DFT results

| Formula | Symmetry | System | Method | Remark | Result |
|---|---|---|---|---|---|
| C4 Nb1 Zr4 | I4/m | Hf substitutional on Zr, sublattice concentration 1/16 | N12 | doubtful: it includes the strain energy of another functional's geometry | substitution energy E_sub -0.18 eV |
| Mg3 Rh2 Ru1 Sn3 | P6̄2m | - | HISS | - | calculated band gap E_g 0.00 eV |
| Mg1 Pb1 S3 Sn1 | P3m1 | - | HSE06 | - | calculated width of the largest electronic gap close to E_F 0.583 eV; calculated highest occupied to lowest unoccupied eigenvalue gap 0.583 eV |
| Hf3 Pt1 S8 | P2/m | sheet, 1-layer slab | r2SCAN+D3(BJ) | - | electron effective mass 0.58 m0 |
| Ag6Cu | R-3m | (11-20) surface, 7.1 Å film | BEEF-vdW | doubtful: it includes the strain energy of another functional's geometry | surface energy 0.88 J/m^2 |
| ordered SnAs₀.₈P₀.₂ | I4/mmm | (110) facet, 11.3 Å thick layer | r2SCAN+SOC | - | E_vac − E_F 4.55 eV |
| Cu2 Mg3 Rh1 | P3̄m1 | - | r2SCAN | - | a 4.387 Å; c lattice constant 5.396 Å; crystal density 5.593 g/cc; average distance from each atom to its closest neighbor 2.659 Å; min. internuclear distance 2.641 Å |
| Ge1 Zr2 | I4/mcm | - | HSE06 | - | near-Fermi-level density of states (DOS, window half-width ≈ 0.4 eV) 0.376 states/eV per atom |
| C4 Mo1 Nb1 Si2 | P3m1 | - | LDA | - | near-Fermi-level density of states (DOS, window half-width ≈ 0.4 eV) 0.482 states/eV per atom |
| Al1 O1 Zr6 | R3̄ | neutral O-site vacancy, relative to the pure elements, supercell of 32 atoms | r2SCAN+D3(BJ)-ATM | - | energy of formation 5.99 eV |
| ordered In₀.₅Ga₀.₅S | I4/mcm | - | r2SCAN+D4 | doubtful: the average over energy may be far from the value at the Fermi level itself, and can even change the other way | near-Fermi-level density of states (DOS, window half-width ≈ 0.4 eV) 0.079 states/eV per atom |
| As2 W1 | C2/m | Re substitutional on W, sublattice concentration 1/12 | r2SCAN | - | near-Fermi-level density of states (DOS, window half-width ≈ 0.4 eV) 0.364 states/eV per atom |